First-principles data

With WC, we obtain for the MgCdS2 (010) surface (space group Pna2_1, orthorhombic) (12.2 Å film) an ionisation energy of 6.31 eV.
Calculations on the Ca2Zr3O8 (100) surface (space group C2/m, monoclinic) (15.7 Å film) with r2SCAN yield an ionisation energy of 4.55 eV.
Calculations on the Ta3W4Mo (110) surface (space group P4/mmm, tetragonal) (9.0 Å film) with r2SCAN yield an average nearest-neighbor distance of 2.710 Å, a height difference between the highest and lowest nuclei in the film of 6.758 Å and a shortest interatomic contact of 2.655 Å.
Calculations on CaY6Se8 (space group Fm-3m, cubic) with vdW-DF-C09 (remark: doubtful) yield a DOS within ~0.4 eV of E_F of 0.413 states/eV per atom.
With r2SCAN-L, we obtain for a thin (110)-oriented layer of MgGeO3 (about 8 Å thick) an electron affinity of 4.06 eV.
Calculations on ZrMn4In (space group F-43m, cubic) with OFR2 yield a DOS within ~0.4 eV of E_F of 0.899 states/eV per atom, a spin polarisation near the Fermi level of -26.47 % and a largest local magnetic moment (spin contribution) of 3.457 μ_B.
Calculations on YNiGeSi (space group Cmcm, orthorhombic) with PBEsol yield a DOS within ~0.2 eV of E_F of 0.365 states/eV per atom.
With PBEsol, we obtain for Nb_Sn in chalcopyrite ZnSnAs2 (1 in 8) a computed gap between the highest occupied and lowest unoccupied levels of 0.000 eV.
Calculations on Mg4Rh2AuCu (space group R-3m, rhombohedral) with PBEsol yield a DOS within ~0.4 eV of E_F of 0.378 states/eV per atom.
With HSE06, we obtain for the Rh3Co7 (110) surface (space group Amm2, orthorhombic) (5.8 Å film) a DOS within ~0.2 eV of E_F of 0.267 states/eV per atom, a spin polarisation near the Fermi level of -18.37 % and a largest local magnetic moment (spin contribution) of 2.267 μ_B.
Calculations on Bi_Sn in MgTl2SnS4 (space group I-42m, tetragonal) (1 in 4) with MACE-MPA-0 (machine-learned potential) yield a substitution energy of 1.25 eV.
With PET-OMAD-S (machine-learned potential), we obtain for the (10-10) surface of Sr2CaAg6 (space group P6/mmm) (21.2 Å film) a surface formation energy of 0.78 J/m².
With HSE06, we obtain for the SrMg2Pt (11-20) surface (space group R3m, rhombohedral) (13.8 Å film) (remark: doubtful) a DOS within ~0.2 eV of E_F of 0.459 states/eV per atom.
Calculations on La_Sr in SrY3Zn4 (space group P4/mmm, tetragonal) (1 in 4) with WC (remark: doubtful: it includes the strain energy of another functional's geometry) yield a substitution energy of -0.29 eV.
Calculations on the AgTlI2 (100) surface (space group I4/mcm, tetragonal) (8.2 Å film) with MACE-MPA-0 (machine-learned potential) yield a surface formation energy of 0.04 J/m².
With PBEsol, we obtain for neutral W_Rh in Mg3WRh4 (space group I4/mmm, tetragonal) (32-atom cell, from the pure elements) an energy of formation of 2.79 eV.
With r2SCAN, we obtain for neutral F_i in Ag5InF8 (space group I-4, tetragonal) (28-atom cell, from the pure elements) an energy of formation of -0.64 eV.
Calculations on Rb2K2CdP2 (space group R-3m, rhombohedral) with MACE-MPA-0 (machine-learned potential) yield a K_0 of 14 GPa.
Calculations on neutral Sb_i in Sr2Pd4P3Sb (space group P-4m2, tetragonal) (30-atom cell, from the pure elements) with PET-MAD-S 1.6 (machine-learned potential) yield an energy of formation of 0.93 eV.
Calculations on ScTiAg4 (space group P4/mmm, tetragonal) with r2SCAN yield a cell parameter a of 3.463 Å and a unit-cell edge length c of 8.866 Å.
With PBEsol, we obtain for Au4AgIn (space group C2/m, monoclinic) a V/N of 17.5 Å^3/atom.
Calculations on the FePdP (100) surface (space group P4/nmm, tetragonal) (9.0 Å film) with PBEsol yield a magnetic moment of 0.24 μB/atom.
With EV93, we obtain for a neutral Al-on-Pd antisite in BaSrPdAl (space group R3m) (28-atom cell) a DOS within ~0.4 eV of E_F of 0.903 states/eV per atom.
Calculations on CuAgAu2Ga4O8 (space group C2/m, monoclinic) with MACE-MPA-0 (machine-learned potential) yield a Voigt–Reuss–Hill shear modulus of 47.35 GPa, an E_Hill of 126.1 GPa, a highest Γ-point phonon frequency of the simulation cell of 577.3 cm⁻¹, an AgAu3Ga4O8–Cu3AgGa4O8 mixing energy (R-3m endmembers as reference) of 5.334 meV/atom, a Voigt-Reuss-Hill Poisson ratio ν_VRH of 0.332 and a longitudinal sound speed in the polycrystalline material of 4.798 km/s.
Calculations on the CrAs2 (100) surface (space group Cmc2_1, orthorhombic) (9.1 Å film) with PBEsol (remark: doubtful) yield a magnetic moment of 0.23 μB/atom.
Calculations on BeCu2SnS4 (space group C2, monoclinic) with HSE06 yield a strong-absorption onset (α = 10 μm⁻¹) of 2.460 eV, a 589 nm reflectivity of 26.72 %, an index of refraction at 589 nm of 3.120, an optical constant k at λ = 589 nm of 0.236, an index of refraction at 193 nm of 2.280 and an optical constant k at λ = 193 nm of 1.512.
With PBEsol, we obtain for Co2AgSn4 (space group R-3m, rhombohedral) a DOS within ~0.2 eV of E_F of 0.533 states/eV per atom, a Voigt–Reuss–Hill shear modulus of 44.99 GPa, an E_Hill of 117.9 GPa, a second-order elastic constant C11 of 155.6 GPa, a second-order elastic constant C12 of 80.74 GPa and a second-order elastic constant C13 of 71.06 GPa.
With LDA, we obtain for neutral V_As (site 3 of 5) in Ga8P3As5 (space group R3m, rhombohedral) (48-atom cell) (remark: doubtful) a net spin magnetization integrated over the cell of 0.000 μ_B and a largest local magnetic moment (spin contribution) of 0.000 μ_B.
Calculations on the (11-20) surface of Ni3C (space group P6322) (9.0 Å film) with HISS yield a workfunction of 4.71 eV.
Calculations on Rb4K8SbAsBi2 (space group Imm2, orthorhombic) with r2SCANh yield a computed band-gap energy of 0.63 eV.
With r2SCAN, we obtain for Ca4CuSe5 (space group Immm, orthorhombic) a theoretical density of 4.192 g/cm^3, an average nearest-neighbor distance of 2.841 Å, a cell parameter a of 4.084 Å, a unit-cell edge length b of 5.849 Å, a unit-cell edge length c of 20.52 Å and a mean separation ⟨d⟩ between calcium and its 6 closest neighbors of 2.941 Å.
With r2SCAN+rVV10, we obtain for a neutral W-on-Te antisite (site 3 of 4) in Nb2WSe2Te4 (space group P3m1) (36-atom cell) a DOS within ~0.4 eV of E_F of 0.452 states/eV per atom.